Calculated properties

Within RPBE, LiNbO3 (R3c) (LiNbO3-type structure, in shear on (01-12) along [01-1-1], other stresses relaxed) (remark: the same calculation in r2SCAN missed its lab check; the functionals may not fail in the same way) is found to have an ideal shear strength (first peak of the true stress) of 4.64 GPa.